First-principles data

In2O3: In2O3 with 1 N and 2 Sn added, and 2 In removed, in charge state +1, structure e17b5b; PBEsol; energy from the start: -0.22 eV
Ra3Pd8 (R3m); r²SCAN; volume: 22.6 Å³/atom